First-principles data

r2SCAN+rVV10 predicts that lone cobalt atom on a free-standing one-layer 1T-TiS₂ membrane with two S vacancies, one in each face and as near each other as possible (in its adsorbed configuration) (remark: this method missed its lab check) has a perpendicular distance from the mid-plane of the sheet of 1.47 Å.
r2SCAN+rVV10 predicts that W adatom on free-standing DV-graphene with 4 rim C atoms exchanged for N (in its adsorbed configuration) (remark: this method missed its lab check) has a perpendicular distance from the mid-plane of the sheet of 0.66 Å.
r2SCAN+rVV10 predicts that one Ir atom on free-standing monolayer 1H-MoS2 with O in place of both S atoms of one column (at the transition state for passing through) has a perpendicular distance from the mid-plane of the sheet of 0.32 Å, a q_Bader(Ir) of 0.23 e, a Hirshfeld atomic spin moment, Ir of 0.18 μB, a net magnetic moment (spin) of 1 μB, a shortest Ir-O distance of 2.16 Å and a shortest Ir-S distance of 2.26 Å.
r2SCAN+rVV10 gives one Pt atom on a free-standing 1H-MoSe₂ sheet with an isolated Mo vacancy (transition state for permeation through the layer) a perpendicular distance from the mid-plane of the sheet of 0.00 Å, a q_Bader(Pt) of -0.02 e, a Hirshfeld atomic spin moment, Pt of 0.00 μB, a net magnetic moment (spin) of 0 μB, a shortest Pt-Se distance of 2.44 Å and a shortest Pt-Mo distance of 2.82 Å.
rev-vdW-DF2 predicts that single Pt adatom on a free-standing pristine 1H-NbS₂ monolayer (in its adsorbed configuration) (remark: the same calculation in r2SCAN+rVV10 missed its lab check) has a perpendicular distance from the mid-plane of the sheet of 2.73 Å.
r2SCAN+rVV10 gives one K atom on free-standing monolayer 1T-ZrS2 with two S vacancies, one in each face and as close as they can be (where it lands) (remark: this method missed its lab check) a perpendicular distance from the mid-plane of the sheet of 3.47 Å.
r2SCAN+rVV10 gives one Fe atom on a free-standing trigonal-prismatic (1H) WSe₂ monolayer lacking one Se atom in the upper face and the Se atom directly beneath it (transition state for permeation through the layer) a perpendicular distance from the mid-plane of the sheet of 0.00 Å, a q_Bader(Fe) of 0.16 e, a Hirshfeld atomic spin moment, Fe of 1.96 μB, a net magnetic moment (spin) of 0 μB, a shortest Fe-W distance of 2.21 Å and a shortest Fe-Se distance of 2.60 Å.
r2SCAN+rVV10 predicts that one Pt atom on free-standing monolayer 1H-MoS2 with a 21.8° tilt boundary of pentagons and heptagons, with S-S bonds (at its deepest site) has a perpendicular distance from the mid-plane of the sheet of 0.00 Å, a q_Bader(Pt) of -0.09 e, a Hirshfeld atomic spin moment, Pt of 0.00 μB, a net magnetic moment (spin) of 0 μB, a shortest Pt-S distance of 2.29 Å and a shortest Pt-Mo distance of 2.71 Å.
r2SCAN+rVV10 gives one tantalum atom on free-standing monolayer 1H-MoS₂ with a vacancy of one molybdenum and all its six sulfur neighbours (transition state for permeation through the layer) a perpendicular distance from the mid-plane of the sheet of 0.03 Å, a q_Bader(Ta) of 1.02 e, a Hirshfeld atomic spin moment, Ta of 0.11 μB, a net magnetic moment (spin) of 1 μB, a shortest Ta-S distance of 2.29 Å and a shortest Ta-Mo distance of 2.76 Å.
r2SCAN+rVV10 gives a lone Ti atom on free-standing graphene with a six-atom hole made by deleting a single ring (in its adsorbed configuration) (remark: this method missed its lab check) a perpendicular distance from the mid-plane of the sheet of 0.00 Å.
r2SCAN+rVV10 gives one Cs adatom on free-standing monolayer h-BN with a four-atom hole (one N and its three neighbours) whose 6 rim atoms are replaced by O (transition state for permeation through the layer) a perpendicular distance from the mid-plane of the sheet of 0.05 Å, a q_Bader(Cs) of 0.70 e, a Hirshfeld atomic spin moment, Cs of 0.33 μB, a net magnetic moment (spin) of 1 μB, a shortest Cs-O distance of 2.67 Å and a shortest Cs-B distance of 3.05 Å.
r2SCAN+rVV10 predicts that Ti adatom on freestanding 1H-MoS₂ (monolayer, ε = 6% biaxial tension) with one S vacancy on each side, nearest to each other (transition state for permeation through the layer) (remark: the saddle is unconfirmed) has a perpendicular distance from the mid-plane of the sheet of 0.00 Å, a q_Bader(Ti) of 0.95 e, a Hirshfeld atomic spin moment, Ti of 0.01 μB, a net magnetic moment (spin) of 2 μB, a shortest Ti-Mo distance of 2.27 Å and a shortest Ti-S distance of 2.83 Å.
r2SCAN+rVV10 gives one Co atom on free-standing pristine monolayer GaSe (at the transition state for passing through) a perpendicular distance from the mid-plane of the sheet of 3.01 Å, a q_Bader(Co) of 0.31 e, a Hirshfeld atomic spin moment, Co of 1.26 μB, a net magnetic moment (spin) of 1 μB, a shortest Co-Ga distance of 2.12 Å and a shortest Co-Se distance of 2.30 Å.
r2SCAN+rVV10 predicts that one Fe adatom on free-standing monolayer 1H-MoS₂ with a 21.8° pentagon/heptagon tilt grain boundary (S-S bonded) (at the minimum-energy position) has a perpendicular distance from the mid-plane of the sheet of 0.00 Å, a q_Bader(Fe) of 0.62 e, a Hirshfeld atomic spin moment, Fe of 1.98 μB, a net magnetic moment (spin) of 2 μB, a shortest Fe-S distance of 2.19 Å and a shortest Fe-Mo distance of 2.64 Å.
r2SCAN+rVV10 predicts that one Al atom on free-standing monolayer 1H-WSe2 with a vacancy of one W and all its six Se neighbours (where it lands) (remark: this method missed its lab check) has a perpendicular distance from the mid-plane of the sheet of 0.00 Å.
r2SCAN+rVV10 predicts that one Bi atom on free-standing graphene with a divacancy whose 4 rim atoms each carry one H (at the transition state for passing through) has a perpendicular distance from the mid-plane of the sheet of 0.00 Å, a q_Bader(Bi) of 1.00 e, a Hirshfeld atomic spin moment, Bi of 0.73 μB, a net magnetic moment (spin) of 1 μB, a shortest Bi-C distance of 2.30 Å and a distortion energy of the sheet of 5.59 eV.